Calculated properties

Compound; Space group; System; Theory; Result; lab value
Mg2SnSiN4; I-42m, no. 121; 600 K; r2SCAN meta-GGA; "cubic anharmonic force as a percentage of the harmonic force at classical thermal displacements 19; four-phonon percentage of the total scattering rate of heat-carrying phonons 4; percentage contribution of tunneling to thermal conductivity 1"; -
SrGeF6; R-3; -; r2SCAN meta-GGA; "wavenumber of the most intense infrared band 584 cm-1; band strength A of the most intense IR absorption 667 km/mol; IR intensity summed over all modes 1811 km/mol; max. polar LO freq. 669 cm-1"; -
scandium aluminate; R-3, no. 148; 300 K; r2SCAN meta-GGA; "median phonon MFP for thermal transport 46 nm; κ-weighted median phonon speed 5.3 km/s; median relaxation time τ of the heat carriers 8.0 ps"; -
Ir2B3; P63/mmc; -; PBEsol + SOC; intrinsic resistivity at 300 K 54 μΩ-cm; -
Cu3TaTeS3; R3m; -; r2SCAN meta-GGA; "peak center of the strongest Raman line 417 cm-1; area % of the strongest Raman peak 20; Raman efficiency of the strongest peak 1000 ×10⁻⁹ per cm per sr; Raman scattering efficiency integrated over the whole spectrum 5000 ×10⁻⁹ per cm per sr; average electronic dielectric constant 6.53"; -
Ta4N5; I4/m; -; r2SCAN meta-GGA; "electrical resistivity along the a axis at room temperature 110 μΩ-cm; resistivity ρc at room temperature 47 μΩ-cm"; -
Ba3SrSi2; Pmc21, no. 26; -; HSE06 + SOC; "thermopower S (undoped, c direction, 300 K) -569 μV/K; thermopower S (undoped, c direction, 600 K) -241 μV/K; thermopower S (undoped, c direction, 900 K) -209 μV/K"; -
chalcopyrite silver gallium telluride; -; 300 K; r²SCAN+rVV10; "median phonon MFP for thermal transport 43 nm; κ-weighted median phonon speed 1.5 km/s; median relaxation time τ of the heat carriers 23 ps"; -
yttrium fluorosulfide; R-3m, no. 166; 300 K; r2SCAN meta-GGA; "lattice thermal conductivity κL of an individual 100 nm crystallite along the a axis 4.8 W/m·K; lattice thermal conductivity κL of an individual 100 nm crystallite along the b axis 4.8 W/m·K; intragranular κ_lat along the c axis (grain size 100 nm) 3.3 W/m·K"; -
Nb2Ir2InSb; I-42d, no. 122; 300 K; r2SCAN meta-GGA; "cubic anharmonic force as a percentage of the harmonic force at classical thermal displacements 13; four-phonon percentage of the total scattering rate of heat-carrying phonons 4; percentage contribution of tunneling to thermal conductivity 3"; -
Cd2Sn2SbAs3; C2, no. 5; electrons; HSE06 + SOC; "thermoelectric power (TEP) at room temperature with doping of 1e+18 per cubic centimetre -77 μV/K; thermoelectric power (TEP) at room temperature with doping of 1e+19 per cubic centimetre -33 μV/K"; -
vanadium pentoxide; C2/m, no. 12; -; HSE06 hybrid DFT; "electronic part of the relative permittivity (εel) 4.76; refractive index n 2.18; optical anisotropy Δn 0.397; sub-bandgap reflectance 0.138; electronic contribution to the polarizability 11.5 Å³ per formula unit"; V2O5 (Pmmn): electronic permittivity 4, refractive index 2.42